Simulation summary

Calculations on CaAuBi (P63mc) (r2SCAN structure) with HSE06 + Boltzmann transport with a constant mean free path (remark: not checked against measurements; without dispersion, so weakly bound layers or chains may lie too far apart; its Fermi surface is small, so slight doping could change this greatly) yield a transverse orbital magnetoresistance Δρ/ρ (averaged over three axes, with field times mean free path at 100 T nm) of 7.6 %, a transverse orbital magnetoresistance Δρ/ρ (averaged over three axes, with field times mean free path at 1000 T nm) of 210 %, a longitudinal orbital magnetoresistance Δρ/ρ (averaged over three axes, with field times mean free path at 100 T nm) of 3.7 % and a longitudinal orbital magnetoresistance Δρ/ρ (averaged over three axes, with field times mean free path at 1000 T nm) of 28 %.
With r2SCAN + SOC, we obtain for Heusler Pd2ScAl (Fm-3m, No. 225) (at the r2SCAN equilibrium geometry) (remark: the lattice has imaginary phonons at 295 K in one or more functionals) a mean Fermi velocity of 6.90 ×10⁵ m/s.
With r2SCAN, we obtain for the oxygen vacancy with added hydrogen near the interface between HfO2 and (001) silicon (0.3 Å into the amorphous HfO2 from interface 1, the upper (001) face of Si against HfO2) (remark: one site in one model; a metastable level in HSE06; the passivant doesn't stay bonded at the defect; the defect moves or rebonds away from this site; its depth differs with its charge; the same calculation in HSE06 missed its lab check) a transition level above valence band of Si (+2/+1) of 0.15 eV.
With CCSD(T)//ωB97X-D3(BJ), we obtain for the formation of the Sn(NH2)3⁺/H⁻ ion pair in electron collisions with free SnH(NH2)3 molecules (remark: not checked against measurements; a structure keeps a stray imaginary mode) a thermochemical threshold energy at 0 K of 8.90 eV.
With PBEsol on rescaled r2SCAN geometries, we obtain for a freestanding 0.9 nm thick membrane with (0001) surface orientation, made of Pd2Si (P-62m, No. 189) (5-atomic-layer slab, Pd/Si termination on both sides, each cut 1.75 Å above the adjacent Pd/Si layer) a density of states at the Fermi level of 0.165 states/(eV atom).
With r2SCAN, we obtain for an O atom (bonded to 1 In and 3 Zn; 3.75 Å from the defect) at interstitial H (charge -1; as a hydroxyl; nearest metals Zn at 2.4 Å, In at 2.5 Å, Zn at 2.6 Å, In at 2.6 Å and Zn at 2.8 Å) in amorphous oxide of In and Zn in the atomic ratio 1:3 (remark: such values missed their lab check; a learned potential made the glass; metals trap two of the electrons, and in HSE06 such forms are almost never as stable as charge +1; includes a lasting rearrangement of the glass) a quadrupole coupling C_Q of ¹⁷O of 3.63 MHz and a field-gradient asymmetry η of 0.62.
Calculations on the C_O–C_O complex in monoclinic Ga2O3 (lowest-energy structure taken separately for each charge) with HSE06 (remark: the supercell may bias an open shell's anisotropy; not checked against measurements) yield a transition level above the valence band top at a hydrostatic volume change of -1.5% (+2/+1) of 2.821 eV, a transition level above the valence band top at a hydrostatic volume change of +1.5% (+2/+1) of 2.892 eV, a transition level above the valence band top at -2% biaxial strain in the (001) plane (+2/+1) of 2.842 eV, a transition level above the valence band top at -1% strain under uniaxial stress along [100] (+2/+1) of 2.874 eV and a transition level above the valence band top at +1% strain under uniaxial stress along [100] (+2/+1) of 2.840 eV.
With rev-vdW-DF2, we obtain for solid Zn(C8H14NO2)2 (C8H14NO2 has SMILES CCCN=C(C)C=C([O-])OC) (P-1 molecular crystal with 2 formula units in the primitive unit cell) (remark: this method missed its lab check on differences between like compounds; probably too high, as the crystal has no thermal expansion or disorder) a sublimation entropy at 298 K and 1 bar of 272 J/(mol K).
Calculations on the reaction cyclo[C(CHCH)CHCHCHCHCH]* + O* → cyclo[C(CCH)CHCHCHCHCH]* + OH* on Mo(110) with rev-vdW-DF2 (remark: this method missed its lab check) yield an activation barrier from the separately adsorbed reactants of 1.89 eV.
Calculations on wz-AlN with a cation-site In concentration of 8.33% (0 GPa, one Al44In4N48 quasirandom supercell, lowest of the unconstrained ferroelectric switching paths found, 48 formula units) with r2SCAN (remark: not checked against measurements) yield a switching barrier of 88.7 meV per formula unit.
With non-spin-polarized r2SCAN+rVV10//rev-vdW-DF2, we obtain for the reaction cyclo[CH2CH2CH2CH2CH2CH2CHCH]* → cyclo[CH2CH2CH2CHCH2CH2CHCH]* + H* on IrAl(110) (remark: the same calculation in rev-vdW-DF2 missed its lab check; these minima needn't be the lowest) a forward barrier from the local minimum just before the transition state of 0.764 eV and a reverse barrier from the local minimum just after the transition state of 0.328 eV.
With r2SCAN+rVV10, we obtain for SiMe4 adsorbed on Si(100)-(2×1), with one Cl on each dimer atom (molecularly adsorbed at 0.85 per nm²) a net Bader charge on the adsorbate of 0.00 e and a vacuum level shift on adsorption of -0.01 eV.
Calculations on AlBrI2(ads) → AlBrI(ads) + I(ads) on Al-terminated Al3Ta(110) with rev-vdW-DF2 (remark: this method missed its lab check) yield an activation barrier from the adsorbed reactant of 0.35 eV and an energy of the transition state relative to the gas-phase reactant of -2.25 eV.
With RPBE ΔSCF on r2SCAN+rVV10 geometries, we obtain for a surface Ti atom (bonded to 5 N, and to N of the adsorbate; level with the adsorbate-free surface's top heavy atom; one of 3 alike) beside intact adsorbed HfCp(NMe2)3 on clean TiN(100) (adsorbate coverage of 0.86 per nm²) (remark: its lab check passed, but had no case like this) a core-level Ti 2p3/2 binding-energy shift (relative to the substrate's own line) of 0.14 eV.
With r2SCAN ΔSCF on r2SCAN+rVV10 geometries, we obtain for a surface Zr atom (bonded to 6 O, and to N of the adsorbate; 1.5 Å below the adsorbate-free surface's top heavy atom; one of 2 alike) beside the adsorbed product of the step O-H* + Hf(NMe2)4 → O-Hf(NMe2)3* + HNMe2 on hydroxyl-covered monoclinic ZrO2(-111) with a bridging OH density of 4.5 × 10¹⁴ cm⁻² (adsorbate coverage of 0.75 per nm²) (remark: its lab check passed, but had no case like this; the product may have lower forms; less sure for a transition metal in a compound) a core-level Zr 3d5/2 binding-energy shift (relative to the substrate's own line) of -0.07 eV, an initial-state part of the Zr 3d5/2 shift (relative to the substrate's own line) of -0.07 eV and a final-state (screening) part of the Zr 3d5/2 shift (relative to the substrate's own line) of 0.00 eV.
Calculations on Al(acac) adsorbed on Ru(10-15) (acac: acetylacetonate) with rev-vdW-DF2 (remark: this method missed its lab check) yield a formation energy (against Al(s), CH4(g), H2O(g) and H2(g)) of 0.63 eV.